In4GaScN6 in Pmm2
functional: r²SCAN
harmonic average of the effective mass of holes over crystal directions: 0.312 m₀

Cd3ZnSe4 in P-43m, on the lattice of Cd3ZnS4
functional: DFT-LDA
harmonic average of the effective mass of holes over crystal directions: 0.173 m₀

tetragonal KCuC2 (potassium copper carbide) in P4/mmm
functional: MGGAC
remark: doubtful
harmonic average of the effective mass of holes over crystal directions: 1.126 m₀

orthorhombic Li2ZnGeS4 in Pmn21
functional: GGA-PBEsol
harmonic average of the effective mass of holes over crystal directions: 0.774 m₀

LaAg2BiO2Se2 in P4mm
functional: r²SCAN
harmonic average of the effective mass of holes over crystal directions: 0.694 m₀

monoclinic SnGe5SeTe5 in Cm, +3% uniaxial strain along [001], other dimensions held
functional: GGA-PBEsol
remark: doubtful: the gap is so narrow that the bands may be inverted
harmonic average of the effective mass of holes over crystal directions: 0.094 m₀

trigonal ZrMo2S8 (zirconium molybdenum sulfide) in P-3m1
functional: TASK
harmonic average of the effective mass of holes over crystal directions: 0.760 m₀

tetragonal BaCa3Mg4Bi4H4 in I4mm
functional: TASK
harmonic average of the effective mass of holes over crystal directions: 0.346 m₀

monoclinic As4Te3S3 in Cm, -1.2% biaxial strain in the (001) plane
functional: r²SCAN+D4
remark: doubtful
harmonic average of the effective mass of holes over crystal directions: 0.593 m₀

thortveitite (scandium disilicate) in C2/m, at 7.5 GPa
functional: r²SCAN
harmonic average of the effective mass of holes over crystal directions: 2.702 m₀

tetragonal Be2CdHgSe4 (beryllium cadmium mercury selenide) in I-42m
functional: mTASK
harmonic average of the effective mass of holes over crystal directions: 0.353 m₀

WO3 in P-421m, -0.8% uniaxial strain along [001]
functional: SOGGA11
remark: doubtful
harmonic average of the effective mass of holes over crystal directions: 1.788 m₀